amorphous InGaZnO₄ with 6.9 OH/nm², band of the skeletal bend at Al bonded to two Cl and two O (mixed with the In-O stretch of OH bonded to Al and In; one mode per cell) at the reacting site before the step O-H* + O-AlCl2* → (O)2AlCl* + HCl (earlier: AlCl3 monomer binds at O-H and loses Cl as HCl), 1.2 nm² cell
functional: r2SCAN+rVV10
remark: one small patch, and a learned potential made the glass; other bonds also changed, which the equation doesn't show; less sure, as it couples to atoms that were held
weight of the assigned motion in the band: 20 %

hydroxylated α-cristobalite SiO₂(101) (single silanols, 4.9 OH/nm²), band of the rock of CH3 bonded to Al (mixed with the motion of the slab's own bonds; 2 modes per cell) at the reacting site after the step O-SiMe3* + AlMe2(OiPr) → O-AlMe(OiPr)* + SiMe4 (earlier: SiMe3(NMe2) binds at O-H and loses NMe2 as HNMe2), 1.6 nm² cell
functional: r2SCAN+rVV10
remark: the product may have lower forms; less sure, as it couples to atoms that were held
weight of the assigned motion in the band: 28 %